Simulation summary

- amorphous form of InGaZnO<sub>4</sub>, Zn atom (bonded to 4 O; to 5 O without the defect; 2.41 Å from the defect) at interstitial H (charge -1; as a hydroxyl; nearest metals Zn at 2.4 Å, Ga at 2.5 Å, Ga at 2.5 Å, In at 2.7 Å and Zn at 3.2 Å): DFT-r2SCAN (remark: not checked against measurements; a learned potential made the glass; metals trap two of the electrons, and in HSE06 such forms are almost never as stable as charge +1; includes a lasting rearrangement of the glass; without the cell's charged background, about 0.2 eV higher per unit of positive charge; with the core hole its sign may differ) Zn 1s binding energy shift without final-state effects, relative to the Zn average in the defect-free film 0.05 eV, Zn 1s BE shift (initial state only, same atom, defective minus pristine) -0.02 eV